Calculated properties

a-Hf17.7Si9.6La4.8Ti2O65.9 / r2SCAN+rVV10 (remark: a learned potential made the glass) / dielectric constant (electronic part) 3.78 / static dielectric constant κ 16.1
a-Ti17.9Al10.9Zr6.3O64.9 / r2SCAN+rVV10 (remark: a learned potential made the glass) / dielectric constant (electronic part) 4.68 / static dielectric constant κ 21.7